Calculated properties

monoclinic K₂Cu₂GeS₄ in P2/c, #13 / rVV10 / calculated largest gap near EF: 1.257 eV / calculated occupied-unoccupied gap: 1.257 eV [measured: K2Cu2GeS4 (monoclinic): band gap = 2.3 eV (single crystal)]
trigonal BaCaZn₂Ge₂ in P-3m1, #164, (11-20)-oriented surface, 4.3 Å slab / DFT-r2SCAN / WF: 2.89 eV
hexagonal Hf₄ZnAlN₂ in P-6m2, #187 / DFT-PBEsol / density of states within about 0.4 eV of the Fermi energy: 0.321 states/eV per atom
tetragonal MgPd₂Zn in I4/mmm, #139, neutral N interstitial, 32-atom supercell, referenced to the pure elements / MS0 (remark: doubtful: it includes the strain energy of another functional's geometry) / defect formation energy: 2.16 eV